Si4CSn2Ge (space group Cm); DFT-HSE06 (remark: doubtful: the cell and its end members may not have kept one structure); energy of mixing from Si4CGe3 and Si4CSn3 in the Cm structure 145.5 meV/atom
Si4CSnGe2 (space group Cm, monoclinic); DFT-r2SCAN (remark: doubtful: the cell and its end members may not have kept one structure); energy of mixing from Si4CGe3 and Si4CSn3 in the Cm structure 68.21 meV/atom